Computed values

Mn2Fe4PdNi5 in P2/m, Re substituting for Mn, 1 in 4 | PET-OMat-S (machine-learned potential) | energy of substitution 0.41 eV
tetragonal Ta5Mo4Co in P4/mmm | DFT-PBEsol | incompressibility 244 GPa
Y2ScAs2 in P4/mbm, neutral Y vacancy, 30-atom cell | DFT (r2SCAN) | mean density of states in a window of roughly ±0.4 eV centred on EF 0.581 states/eV per atom
NbIr in P4/mmm, Bi substituting for Ir, 1 in 16 | HISS | mean density of states in a window of roughly ±0.4 eV centred on EF 0.522 states/eV per atom
NiBi2 in Pa-3, (001) surface, 9.7 Å film | r2SCAN+rVV10 | work function Φ 4.03 eV
rock-salt CdS, Sr_Cd, 1 in 16 | DFT-PBEsol | lattice parameter a 5.434 Å | mean distance between the dopant and its 6 nearest neighbours 2.850 Å | change in average atomic volume 2.075 %
hexagonal YCu4Ga6 in P-6m2, Si_Ga (12-fold site), 16.7% Si | DFT (LDA) | mean density of states in a window of roughly ±0.4 eV centred on EF 0.294 states/eV per atom
tetragonal CdAs2 in I4_122, Ni_As, 1 in 16 | DFT (LDA) | computed gap between the highest occupied and lowest unoccupied levels 0.000 eV
Nb2CuC MAX phase, Mn_Nb, 1 in 16 | SOGGA | mean density of states in a window of roughly ±0.4 eV centred on EF 0.650 states/eV per atom
Pt7ZnSi2 in I4/mmm, (100) surface, 5.9 Å film | DFT-PBEsol | mean density of states in a window of roughly ±0.2 eV centred on EF 0.604 states/eV per atom
tetragonal Sr2MgPd4Sb3 in P-4m2, neutral Va_Sb (5-fold site), 30-atom cell | hybrid DFT (HSE06) | mean density of states in a window of roughly ±0.4 eV centred on EF 0.324 states/eV per atom
cubic BaSrNiMoO6 in F-43m | AM05 | atomic volume 12.5 Å3/atom
tetragonal Rb5NaO2Te in P4/mmm, neutral Va_Na, 36-atom cell | r2SCAN+D3(BJ)-ATM | total spin magnetic moment of the cell 1 μB | maximum local spin moment 0.368 μB
MgCu3O4 in Cmmm | TPSS | total magnetic moment per atom 0.17 μB per atom
NbCuAl in I4mm | DFT-PBEsol (remark: without LO-TO splitting) | top zone-centre optical mode 319 cm-1
tetragonal ordered In0.75Al0.25As in P-4m2, neutral In_i, 32-atom cell, from the pure elements | hybrid DFT (HSE06) (remark: doubtful: it includes the strain energy of another functional's geometry) | formation energy 3.75 eV